Calculated properties

With r²SCAN+rVV10, we obtain for P42/mnm CoF2(101) on P42/mnm SnO2(101), fit 3 a work of separation of 2.62 J/m², a shortest distance across of 1.97 Å and an interface dipole of -0.310 eV.
Calculations on titanium aluminide (110) on a tetragonal zirconia(001) substrate with r²SCAN+rVV10 (remark: this method failed a lab check: work of separation) yield a work of separation of 1.73 J/m².
Calculations on the molybdenum disilicide/AlGaSb2(001) interface with r²SCAN with HSE06 band edges (remark: this method failed a lab check: a barrier's change between two contacts on one III–V crystal; this method failed a lab check: a barrier's change between two nitrides or other such compounds on Si or Ge) yield an electron barrier of 0.601 eV and a hole barrier of 0.247 eV.
Calculations on zirconium(0001) on a ZrW2(111) substrate with r²SCAN+rVV10 yield a work of separation of 6.20 J/m², a shortest distance across of 2.92 Å and a contact potential of -0.753 eV.